Compound; System; Functional; Remark; ¹⁷O quadrupolar coupling constant C_Q [MHz]
amorphous InGaZnO₄ with a low mass density of 5.24 g cm⁻³; "O atom (bonded to 1 In, 1 Ga and 1 Zn; to 2 In and 1 Ga without the defect; 3.21 Å from the defect) at interstitial H (charge -1; as a hydroxyl; nearest metals Zn at 2.4 Å, Zn at 2.5 Å, Zn at 2.6 Å, In at 3.1 Å and Ga at 3.3 Å)"; LAK on r2SCAN geometries; "such values missed their lab check; a learned potential made the glass; metals trap two of the electrons, and in HSE06 such forms are almost never as stable as charge +1; includes a lasting rearrangement of the glass"; 4.59
a-Ga₂O₃; O atom (bonded to 3 Ga at 1.88 to 1.96 Å), quenched sample no. 4, free of defects; LAK on r2SCAN geometries; "such values missed their lab check; a learned potential made the glass"; 5.49